Simulation summary

compound, theory, remark, Schottky barrier height for electrons [eV], Schottky barrier height for holes [eV]
rhombohedral Ti₈C₅(011̄2)/cubic Xe(100), r²SCAN+rVV10 with HSE06 band edges, this method failed a lab check: a barrier's change between two metals on one substrate, 1.58, 5.39
body-centered tetragonal In(101)/half-Heusler VFeSb(110), r²SCAN+rVV10 with HSE06 band edges, this method failed a lab check: a barrier's change between two metals on one substrate, 0.610, 0.835
hexagonal Ta₅N₆(0001)/tetragonal GeO₂(101), r²SCAN+rVV10 with HSE06 band edges, this method failed a lab check: a barrier's change between two metals on one substrate, 1.08, 2.67
TiN(100) contact to 1L GeSe, r²SCAN+rVV10 with HSE06 band edges, "this method failed a lab check: a barrier's change between two contacts, against spectra", 0.190, 1.68